With r2SCAN meta-GGA, we obtain for Te at the Ni position (TeNi) in rhombohedral LaNiO3 (#167) (7.14% Te) an a of 5.511 Å, a length of lattice vector c of 13.18 Å, an average bond length at the dopant site (6 nearest neighbors) of 1.909 Å and a relative variation of the volume per atom of 2.538 %.

Calculations on cubic YAg2Al (#225) with r2SCAN meta-GGA yield an a of 6.800 Å, a calculated density of 7.005 g/cm³, an average nearest-neighbor distance of 2.945 Å and a minimum interatomic distance of 2.945 Å.

Calculations on Sr2Zn2Sb2O (P63/mmc) with r2SCAN meta-GGA yield an a of 4.457 Å and a length of lattice vector c of 19.68 Å.

With r2SCAN meta-GGA, we obtain for cubic CsRbTe (#216) an a of 8.777 Å.